ZrO2 with the monoclinic P21/c structure, Er acceptors on 6.25% of the cation sublattice, O-site vacancies (1.56%) providing charge compensation, in-plane lattice fixed to the polar phase's (001) plane at -2% biaxial strain, most stable orientation of this phase, one Zr30Er2O63 special quasirandom structure by r2SCAN+rVV10 (remark: not checked against measurements; 4f levels left out) => theoretical band gap (counting any defect levels) 4.03 eV